Computed values

formula	space group	case	functional	result
CsK2RbAu2P2	Pm	-2% biaxial strain in the (001) plane	r2SCAN	min. optical phonon freq. at Γ (imag. as negative) 44.19 1/cm
Be$_2$Sn$_2$P$_3$Bi	C2	-	r2SCAN	electron band mass 0.49 m₀